{"formula": "SrIr2Zn9", "sg": "I41/amd", "xc": "r2SCAN", "cell volume per atom [A^3/atom]": 16}
{"formula": "tetragonal ordered Cd0.2Zn0.8Se", "sg": "I-4", "xc": "the study of doping limits (r2SCAN+rVV10, against HSE06's band edges)", "p-type doping limit relative to the valence band maximum [eV]": -0.43, "n-type doping limit (E_CBM − E_F) [eV]": -0.16}
{"formula": "α-GeS", "xc": "HSE06", "calculated band gap E_g [eV]": 1.6, "lab value": "band gap = 1.8 eV (orthorhombic)"}
{"formula": "orthorhombic PbCN2", "sg": "Pnma", "case": "scheme: MBD-FI, parts: layers", "xc": "HSE06+TS (on r2SCAN+rVV10's structures)", "exfoliation energy per unit area (HSE06+TS-vdW) [meV Å⁻²]": 22.1}